compound & symmetry & method & result \\
\hline
Rh2CdGa3 & Fmmm, orthorhombic & mBEEF & density of states within about 0.2 eV of the Fermi level 0.389 states/eV per atom \\
Hf2SnGeO8 & Cmmm, orthorhombic & r2SCAN & lattice constant a 6.636 Å; lattice constant b 6.700 Å; lattice constant c 6.247 Å; density 8.086 g/cm³; mean distance to the nearest neighbour 1.974 Å \\
Ag2GeTe3 & Cmc21 & HSE06 & electron effective mass 0.09 electron masses \\
InGaSbAs & P3m1, trigonal & MACE-MPA-0 (machine-learned potential) & volume 30.0 Å³ per atom \\